tetragonal Cs2SrF4 (I4/mmm, #139), (001) in-plane biaxial strain of -0.5% by r²SCAN → volume 23.8 Å^3/atom